First-principles data

We ran GGA-PBEsol on Zn(Al) (next to 12 Ti) in Ti₈Al₃ (C2/m, No. 12) (1 in 9) and found that its substitution energy is 0.48 eV. We ran PET-OMat-S (machine-learned potential) on Co(Ga) in Ga₂S₂Te (I4₁md, No. 109) (1 in 16) and found that its substitution energy is 1.83 eV.